First-principles data

When OsSi in Pm-3m is calculated with DFT-r2SCAN (remark: not checked against measurements), the bulk Sharvin conductance per unit area in the [10$\bar{1}$] direction at 300 K is 0.457 ×10¹⁵ S/m².
When Re in P6$_3$/mmc, hexagonal is calculated with RPBE on rescaled r2SCAN geometries (remark: not checked against measurements), the bulk Sharvin conductance per unit area in the [1$\bar{1}$00] direction at 300 K is 1.10 ×10¹⁵ S/m².